Calculated properties

MACE-MPA-0 (machine-learned potential) predicts that HfSn3S8 in R-3m has a volume of 23.9 Å3/atom.
DFT-PBEsol gives CoPdSbAs in Pmm2 a volume of 16.7 Å3/atom.
DFT-PBE gives CdZnSeTe in R3m a volume of 29.6 Å3/atom.
BLYP predicts that HfZrV2Re2 in Pmma (2 + 2 superlattice) has a volume of 17.4 Å3/atom.